With ωB97M-V//ωB97X-D3(BJ), we obtain for gaseous Ir(OH) (name: hydroxoiridium) (remark: not checked against measurements) an adiabatic ionization energy of 8.70 eV.
With PBE0-D3(BJ)//ωB97X-D3(BJ), we obtain for gaseous ZnCl2(AsH3) (name: (arsine)dichlorozinc) (remark: not checked against measurements; DFT may falsely share the charge between the ion's pieces) a first adiabatic ionization energy (cation fragmented but still loosely held together) of 9.35 eV.
Calculations on gaseous Mo(iPr)F4 (name: tetrafluoro(isopropyl)molybdenum) with ωB97M-V//ωB97X-D3(BJ) (remark: not checked against measurements; a ground state's spin is unsure; DFT may falsely share the charge between the ion's pieces) yield a first adiabatic ionization energy (cation fragmented but still loosely held together) of 8.50 eV.
With ωB97M-V//ωB97X-D3(BJ), we obtain for gaseous Hf(tBu)(OMe)2 (name: (tert-butyl)dimethoxohafnium) (remark: not checked against measurements) an adiabatic ionization energy of 5.43 eV.
With r2SCAN-D4//ωB97X-D3(BJ), we obtain for gaseous RhH2F (name: fluorodihydridorhodium) (remark: not checked against measurements; a species has a lower, rearranged form; a ground state's spin is unsure) an adiabatic ionization energy (AIE) including structural rearrangement of the cation of 9.43 eV.
Calculations on gaseous Co(OH) (name: hydroxocobalt) with CCSD(T)//ωB97X-D3(BJ) (remark: not checked against measurements) yield an adiabatic ionization energy of 7.94 eV, an electron affinity (vertical) of 1.24 eV, an adiabatic electron affinity EA_ad of 1.27 eV and a first VDE of the corresponding monoanion of 1.39 eV.
With ωB97M-V//ωB97X-D3(BJ), we obtain for gaseous C6H6NO (SMILES Nc1ccc([O])cc1) (remark: not checked against measurements) an adiabatic ionization energy of 7.05 eV.
Calculations on gaseous ZrCl4 (name: zirconium tetrachloride) with ωB97M-V//ωB97X-D3(BJ) (remark: not checked against measurements) yield an adiabatic ionization energy of 11.30 eV, an electron affinity (vertical) of 1.10 eV, an adiabatic electron affinity EA_ad of 1.69 eV and a first VDE of the corresponding monoanion of 2.31 eV.
With r2SCAN-D4//ωB97X-D3(BJ), we obtain for gaseous AlH2F (name: fluorodihydridoaluminium) an adiabatic ionization energy of 10.84 eV.
Calculations on gaseous InO2 (name: indium dioxide) with CCSD(T)//ωB97X-D3(BJ) (remark: not checked against measurements; a ground state's spin is unsure) yield an adiabatic ionization energy of 9.77 eV.
Calculations on gaseous 1,3-C4F6 (name: hexafluoro-1,3-butadiene) with ωB97M-V//ωB97X-D3(BJ) yield an adiabatic ionization energy of 8.95 eV and an adiabatic electron affinity EA_ad of 0.27 eV.
With ωB97M-V//ωB97X-D3(BJ), we obtain for gaseous GaHBr2 (name: dibromohydridogallium) (remark: not checked against measurements) an adiabatic ionization energy of 10.13 eV, an electron affinity (vertical) of 0.21 eV, an adiabatic electron affinity EA_ad of 1.41 eV and a first VDE of the corresponding monoanion of 2.57 eV.